CaV2O5 (space group Pmmn, orthorhombic), Ce-on-vanadium substitution (Ce_V), 1-in-8 replacement by PBEsol → net spin magnetization integrated over the cell 1 Bohr magnetons, maximum site-projected spin moment 0.648 Bohr magnetons
Sc5As2Se2 (space group Cmce, orthorhombic), Y-on-Sc substitution (Y_Sc) (next to 4 As and 2 Se), 1-in-20 replacement by HSE06 → substitution energy 0.4 eV
AuSn3Te4 (space group R3m), neutral Te vacancy (site 3 of 4), 32-atom cell, from the pure elements by r2SCAN → defect formation enthalpy ΔH_f 1.2 eV
BaLa5Sb6 (space group C2/m), (010) surface, 6.9 Å film by BLYP → near-Fermi-level density of states (DOS, window half-width ≈ 0.2 eV) 0.794 states/eV per atom
Ge8Sn4SeSTe10 (space group Cm, monoclinic) by LDA (remark: doubtful: the cells may differ in a second way, such as a distortion that only some of them made, so their differences needn't come from the stated change) → reciprocal of the direction-averaged inverse hole effective mass 0.428 m_0
Zn3As2O8 (space group P-1, triclinic) by PBEsol → bulk modulus K 75 GPa
ZrTiMo2Si4 (space group Pmm2, orthorhombic), neutral Ti-site vacancy (V_Ti), supercell of 32 atoms by PBEsol → near-Fermi-level density of states (DOS, window half-width ≈ 0.4 eV) 0.711 states/eV per atom
CaAg3In (space group I4mm), (100) surface, 6.2 Å film by PET-OMAD-S (machine-learned potential) → surface energy 0.8 J m⁻²
In5S7 (space group C2/m, monoclinic) by PBEsol → bulk modulus K 40 GPa
SrAl (space group Cmcm, orthorhombic), Sn-on-Al substitution (Sn_Al) (4-fold site), 1-in-16 replacement by SCAN+rVV10 → near-Fermi-level density of states (DOS, window half-width ≈ 0.4 eV) 0.703 states/eV per atom
As8Se3 (space group R-3m, rhombohedral), S-on-Se substitution (S_Se) (6-fold site), 1-in-12 replacement by MS-B86bl → near-Fermi-level density of states (DOS, window half-width ≈ 0.4 eV) 0.105 states/eV per atom
MgGa2SeSTe2 (space group P1, triclinic) by HSE12s → calculated E_gap 2.5 eV